Simulation summary

gallium mononitride (P63mc), TSD with Burgers vector 1c, Burgers vector [0001], line along [0001], core structure: double 6 ring, with bonds between like atoms, dipole array with cores 19 Å apart
functional: HSE06 on r2SCAN geometries
remark: not checked against measurements
total dislocation energy per unit length, core plus elastic: 3.678 eV/Å

zinc telluride (F-43m), perfect 0° (screw) dislocation, dislocation with b = 1/2⟨110⟩ lying along ⟨110⟩, lowest-lying core structure located, periodic dipole model, 21 Å between cores
functional: dielectric-dependent r2SCAN hybrid on r2SCAN geometries
remark: not checked against measurements
total dislocation energy per unit length, core plus elastic: 0.531 eV/Å